DFT results

We ran ωB97M-V without VV10//ωB97X-D3(BJ) on gaseous IrMeF2 (name: difluoro(methyl)iridium) (remark: not checked against measurements) and found that its mean electronic polarisability at zero frequency is 7.69 Å^3.
We ran ωB97M-V without VV10//ωB97X-D3(BJ) on gaseous SeHI (name: hydridoiodoselenium) (remark: not checked against measurements) and found that its mean electronic polarisability at zero frequency is 9.59 Å^3.
We ran ωB97M-V without VV10//ωB97X-D3(BJ) on gaseous S(O)H (name: hydridooxosulfur) (remark: not checked against measurements) and found that its mean electronic polarisability at zero frequency is 3.84 Å^3.
When gaseous SiMe2(SiMe3) (name: dimethyl(trimethylsilyl)silicon) is calculated with ωB97M-V without VV10//ωB97X-D3(BJ) (remark: not checked against measurements), the mean electronic polarisability at zero frequency is 18.8 Å^3.
When gaseous CF2I2 (name: difluorodiiodomethane) is calculated with ωB97M-V without VV10//ωB97X-D3(BJ) (remark: not checked against measurements), the mean electronic polarisability at zero frequency is 12.5 Å^3.
We ran ωB97M-V without VV10//ωB97X-D3(BJ) on gaseous GaCl(PH3) (name: chloro(phosphine)gallium) (remark: not checked against measurements) and found that its mean electronic polarisability at zero frequency is 12.1 Å^3.
We ran ωB97M-V without VV10//ωB97X-D3(BJ) on gaseous SeOF3 (name: trifluorooxoselenium) (remark: not checked against measurements) and found that its mean electronic polarisability at zero frequency is 5.71 Å^3.
When gaseous InHMe (name: hydrido(methyl)indium) is calculated with ωB97M-V without VV10//ωB97X-D3(BJ) (remark: not checked against measurements), the mean electronic polarisability at zero frequency is 9.48 Å^3.
When gaseous B(SiH3)Cl2 (name: dichloro(silyl)borane) is calculated with ωB97M-V without VV10//ωB97X-D3(BJ) (remark: not checked against measurements), the mean electronic polarisability at zero frequency is 10.7 Å^3.
We ran ωB97M-V without VV10//ωB97X-D3(BJ) on gaseous SiH3(NH2) (name: aminosilane) (remark: not checked against measurements) and found that its mean electronic polarisability at zero frequency is 5.69 Å^3.
We ran ωB97M-V without VV10//ωB97X-D3(BJ) on gaseous PCl2(NHtBu) (name: (tert-butylamino)dichlorophosphine) (remark: not checked against measurements) and found that its mean electronic polarisability at zero frequency is 16.9 Å^3.
When gaseous P(CF3)2 (name: bis(trifluoromethyl)phosphorus) is calculated with ωB97M-V without VV10//ωB97X-D3(BJ) (remark: not checked against measurements), the mean electronic polarisability at zero frequency is 8.35 Å^3.
We ran ωB97M-V without VV10//ωB97X-D3(BJ) on gaseous SnCl2(OMe2) (name: dichloro(dimethyl ether)tin) (remark: not checked against measurements) and found that its mean electronic polarisability at zero frequency is 15.2 Å^3.
We ran ωB97M-V without VV10//ωB97X-D3(BJ) on gaseous Ga(OEt)2 (name: diethoxogallium) (remark: not checked against measurements) and found that its mean electronic polarisability at zero frequency is 14.3 Å^3.
We ran ωB97M-V without VV10//ωB97X-D3(BJ) on gaseous [TaCl5]2 (name: tantalum pentachloride dimer) (remark: not checked against measurements) and found that its mean electronic polarisability at zero frequency is 34.1 Å^3.
When gaseous CoS2 (name: cobalt disulfide) is calculated with ωB97M-V without VV10//ωB97X-D3(BJ) (remark: not checked against measurements; a ground state's spin is unsure), the mean electronic polarisability at zero frequency is 11.7 Å^3.
When gaseous SiF4(NH3) (name: amminetetrafluorosilicon) is calculated with ωB97M-V without VV10//ωB97X-D3(BJ) (remark: not checked against measurements), the mean electronic polarisability at zero frequency is 5.26 Å^3.
We ran ωB97M-V without VV10//ωB97X-D3(BJ) on gaseous BCl2(O2CH) (name: dichloro(formato)borane) (remark: not checked against measurements) and found that its mean electronic polarisability at zero frequency is 8.88 Å^3.
When gaseous Si(nBu)Cl3 (name: butyltrichlorosilane) is calculated with ωB97M-V without VV10//ωB97X-D3(BJ) (remark: not checked against measurements), the mean electronic polarisability at zero frequency is 17.1 Å^3.
When gaseous Si(vinyl)2 (name: divinylsilicon) is calculated with ωB97M-V without VV10//ωB97X-D3(BJ) (remark: not checked against measurements), the mean electronic polarisability at zero frequency is 13.0 Å^3.
We ran ωB97M-V without VV10//ωB97X-D3(BJ) on gaseous Si(SiMe3)Cl2 (name: dichloro(trimethylsilyl)silicon) (remark: not checked against measurements) and found that its mean electronic polarisability at zero frequency is 18.5 Å^3.
When gaseous Hf(EtCp)(NMe2) (name: (dimethylamido)(ethylcyclopentadienyl)hafnium) is calculated with ωB97M-V without VV10//ωB97X-D3(BJ) (remark: not checked against measurements; spin-contaminated), the mean electronic polarisability at zero frequency is 25.8 Å^3.
We ran ωB97M-V without VV10//ωB97X-D3(BJ) on gaseous SiH2(OiPr) (name: dihydrido(isopropoxo)silicon) (remark: not checked against measurements) and found that its mean electronic polarisability at zero frequency is 11.2 Å^3.
When gaseous CH2I2 (name: diiodomethane) is calculated with ωB97M-V without VV10//ωB97X-D3(BJ) (remark: not checked against measurements), the mean electronic polarisability at zero frequency is 12.3 Å^3.